crystal & case & method & remark & reactive adsorption energy relative to the gas-phase molecule (negative = exothermic) [eV] \\
\hline
NH2 adsorbed on Si(100)-(2×1), with one NH2 and one H on each dimer, and every NH2 on the same side of the row & coverage 0.85 per nm², reacted: its N on 2 Si, inserted into a surface bond, and in the surface 1 Si-Si bond opened & rev-vdW-DF2//r²SCAN+rVV10 & not checked against measurements; electrons probably enter the slab's conduction band, so it's sensitive to the cell and method; other products may be lower & -2.46 \\
Hf(OMe)4 adsorbed on amorphous SiO2 with 2.1 OSiMe3 and 2.1 OH per nm² & coverage 0.69 per nm², reacted: HfC4H13O4 (with H from the surface, on O) & HSE06-D3//r²SCAN+rVV10 & not checked against measurements; one small patch, and a learned potential made the glass; counts from the monomer, though the vapour can be largely dimers; the surface is metastable, as it has a lower form; other products may be lower & -1.50 \\
HCl(ads) on bare monoclinic-phase HfO$_2$(-111) & coverage 0.76 per nm², reacted: split into Cl (on Hf) and H (on O), 1 Cl-H bond opened & HSE06-D3//r²SCAN+rVV10 & not checked against measurements & -2.23 \\